Calculated properties

HSE12 run on Hf2GaN (10-10) surface [#194], 8.3 Å film (remark: doubtful: it includes the strain energy of another functional's geometry) finished: surface energy = 2.46 J/m2
HISS run on CaPtGe [P21/c], (001) surface, 13.9 Å film finished: work function = 3.80 eV